Simulation summary

- V6PtGa (Pm-3), Sn substituting for Ga, 1 in 4: mBEEF density of states N(E) averaged over approximately EF ± 0.4 eV 1.130 states/eV per atom
- Hf3PTe3 (P21/m): r²SCAN+SOC density of states N(E) averaged over approximately EF ± 0.4 eV 0.350 states/eV per atom
- tetragonal Nb4CoAs (No. 124): rMS-RPBEl density of states N(E) averaged over approximately EF ± 0.4 eV 0.779 states/eV per atom
- orthorhombic NbWIr3Co3 (No. 38): r²SCAN density of states N(E) averaged over approximately EF ± 0.4 eV 0.539 states/eV per atom, electron spin polarization in an energy window around EF -21.80 %, maximum spin magnetic moment on a single atom 1.327 μ_B
- monoclinic Sn3GeSi10 (No. 8), neutral Ge-on-Si antisite (site 2 of 10), 42-atom supercell: HISS (remark: doubtful: the average over energy may be far from the value at the Fermi level itself, and can even change the other way) density of states N(E) averaged over approximately EF ± 0.4 eV 0.033 states/eV per atom
- tetragonal HfGeSe4 (No. 88): TASK density of states N(E) averaged over approximately EF ± 0.4 eV 0.172 states/eV per atom
- monoclinic Mg2Y3Au3Zn (No. 8), neutral Au-site vacancy (next to 2 Mg, 6 Y and 1 Zn), 27-atom supercell: r²SCAN+SOC density of states N(E) averaged over approximately EF ± 0.4 eV 0.659 states/eV per atom
- Cu8P (I4/mmm), neutral P-on-Cu antisite (next to 10 Cu and 2 P), 27-atom cell: BEEF-vdW density of states N(E) averaged over approximately EF ± 0.4 eV 0.311 states/eV per atom
- orthorhombic Sc3Cu2Ga9 (No. 71): PBEsol density of states N(E) averaged over approximately EF ± 0.4 eV 0.340 states/eV per atom
- hexagonal NbWIr6 (No. 187), neutral H in an interstitial position, 24-atom supercell: PBEsol density of states N(E) averaged over approximately EF ± 0.4 eV 0.461 states/eV per atom
- tetragonal Zr4AlAs (No. 124), neutral As-site vacancy, 24-atom supercell: r²SCAN density of states N(E) averaged over approximately EF ± 0.4 eV 0.765 states/eV per atom
- hexagonal W2Cr2CN3 (No. 187): TM density of states N(E) averaged over approximately EF ± 0.4 eV 0.576 states/eV per atom
- MoP2 (Cmc21), Nb substituting for Mo, 1 in 12: HSE12 density of states N(E) averaged over approximately EF ± 0.4 eV 0.121 states/eV per atom
- tetragonal FeRh4ZnPb2 (No. 123): vdW-DF-cx density of states N(E) averaged over approximately EF ± 0.4 eV 0.694 states/eV per atom, electron spin polarization in an energy window around EF -53.01 %, maximum spin magnetic moment on a single atom 3.083 μ_B
- La4GeTe3 (Cmmm), Al substituting for Ge, 1 in 4: PBEsol density of states N(E) averaged over approximately EF ± 0.4 eV 0.508 states/eV per atom
- TiNi6Ge (P4/mmm), Cu substituting for Ni (next to 8 Ni and 4 Ti), 1 in 24: r²SCAN density of states N(E) averaged over approximately EF ± 0.4 eV 0.477 states/eV per atom
- cubic ScCoCuIn (No. 216), neutral In-on-Cu antisite, 32-atom supercell: r²SCAN density of states N(E) averaged over approximately EF ± 0.4 eV 0.387 states/eV per atom, electron spin polarization in an energy window around EF -6.55 %, maximum spin magnetic moment on a single atom 1.749 μ_B
- cubic IrNi7 (No. 225), substitutional Ru on the Ir site, 1 of 4 replaced: r²SCAN density of states N(E) averaged over approximately EF ± 0.4 eV 1.174 states/eV per atom, electron spin polarization in an energy window around EF -62.61 %, maximum spin magnetic moment on a single atom 1.346 μ_B
- L12 TiCo3, substitutional Pt on the Co site, 1 of 24 replaced: r²SCAN (remark: doubtful) density of states N(E) averaged over approximately EF ± 0.4 eV 0.723 states/eV per atom, electron spin polarization in an energy window around EF -86.46 %, net spin magnetisation per cell 22.11 μ_B, maximum spin magnetic moment on a single atom 1.400 μ_B
- tetragonal SrCaMg8Ge6 (No. 139): WC density of states N(E) averaged over approximately EF ± 0.4 eV 0.196 states/eV per atom, energy of mixing ΔE_mix (reference states: SrMg4Ge3 and CaMg4Ge3, both in space group P4/mmm) 0.891 meV atom⁻¹
- hexagonal V2MoB6 (No. 191), substitutional Ti on the vanadium site, 1 of 6 replaced: BLYP density of states N(E) averaged over approximately EF ± 0.4 eV 0.415 states/eV per atom
- hexagonal Mg2RhSi (No. 194), neutral Si-site vacancy, 32-atom supercell: HSEsol (remark: doubtful) density of states N(E) averaged over approximately EF ± 0.4 eV 0.245 states/eV per atom
- tetragonal K4W2OCl10 (No. 139), neutral Cl-site vacancy (3-fold site), 34-atom supercell: PBEsol density of states N(E) averaged over approximately EF ± 0.4 eV 0.626 states/eV per atom
- tetragonal Rh3Ni2 (No. 139), substitutional Au on the Rh site (next to 4 Ni and 8 Rh), 1 of 15 replaced: optB88-vdW density of states N(E) averaged over approximately EF ± 0.4 eV 1.662 states/eV per atom
- gamma′-Ni3Al (Pm-3m), Rh substituting for Al, 1 in 8: LDA density of states N(E) averaged over approximately EF ± 0.4 eV 1.140 states/eV per atom, electron spin polarization in an energy window around EF -11.73 %, net spin magnetisation per cell 4.167 μ_B, maximum spin magnetic moment on a single atom 0.334 μ_B
- tetragonal BaIn2Sb (No. 99), substitutional Sn on the In site, 1 of 16 replaced: HSE06 density of states N(E) averaged over approximately EF ± 0.4 eV 0.276 states/eV per atom
- triclinic Hf3Ta2NbC6 (No. 2), neutral C-site vacancy (next to 3 Hf, 2 Nb and 1 Ta), 24-atom supercell: r²SCAN+rVV10 density of states N(E) averaged over approximately EF ± 0.4 eV 0.283 states/eV per atom
- orthorhombic YLu2AlLa12O4 (No. 25): HSE12s density of states N(E) averaged over approximately EF ± 0.4 eV 0.758 states/eV per atom
- Zr3C2Si (P63/mmc), Ga substituting for Si, 1 in 8: r²SCAN+SOC density of states N(E) averaged over approximately EF ± 0.4 eV 0.267 states/eV per atom
- tetragonal Sr8ZnBi5 (No. 82), neutral H in an interstitial position, 28-atom supercell: LDA density of states N(E) averaged over approximately EF ± 0.4 eV 0.338 states/eV per atom
- ZnCdSn6Te8 (I4/mmm): HSE06 density of states N(E) averaged over approximately EF ± 0.4 eV 0.167 states/eV per atom
- trigonal ZrTaSe2Te2 (No. 164), substitutional Nb on the Ta site, x_Nb = 25%: r²SCAN density of states N(E) averaged over approximately EF ± 0.4 eV 0.380 states/eV per atom